Calculations on B4SbAs3 (P-43m, No. 215) with PET-MAD-S 1.6 (machine-learned potential) yield a shear modulus (Hill average) of 108.3 GPa, a Young's modulus (Hill average) of 251.3 GPa, an elastic constant C11 of 233.0 GPa, an elastic constant C12 of 68.58 GPa, an elastic constant C44 of 130.2 GPa and a Poisson's ratio (Hill average) of 0.161.

Calculations on bcc molybdenum with EAM (force field) yield a shear modulus (Hill average) of 123.7 GPa, a Young's modulus (Hill average) of 320.4 GPa, an elastic constant C11 of 449.4 GPa, an elastic constant C12 of 167.1 GPa and an elastic constant C44 of 113.2 GPa. When Mo (Im-3m) is measured, the shear modulus is 116 GPa (bcc), the Young's modulus is 320 GPa (fiber), the C11 is 463.7 GPa (single crystal, 273 K), the C12 is 176 GPa (bcc) and the C44 is 110 GPa (single crystal, 293 K, ultrasonic).

With HSE06@PBE, we obtain for Zr3GeO8 (I-42m, No. 121) (+0.8% biaxial strain in the (001) plane) a calculated band gap of 6.01 eV.

Calculations on a sheet of Sn2SeTe (+1% biaxial strain in its plane) with GLLB-SC (remark: doubtful: the k-points may have missed a band edge, or a crossing of bands) yield a mean electron mass of 0.12 m_e.

With PBE+U, we obtain for EuPd2Bi2 (P4/nmm, No. 129) a largest spin moment on one atom of 6.750 μB.

Calculations on KFeBiTaO6 (P4mm) with DFT (PBE) yield a density of states within about 0.2 eV of the Fermi level of 0.375 states/eV per atom, a spin polarisation near the Fermi level of -23.58 % and a largest spin moment on one atom of 3.673 μB.

With optB88-vdW, we obtain for TaSi2C3 (Imm2, No. 44) a density of states within about 0.2 eV of the Fermi level of 0.216 states/eV per atom.

With GFN1-xTB (tight binding), we obtain for zinc-blende GaN (F-43m) (-2.4% biaxial strain in the (110) plane) a lowest optical phonon at the zone centre (negative if imaginary) of 417.8 cm⁻¹.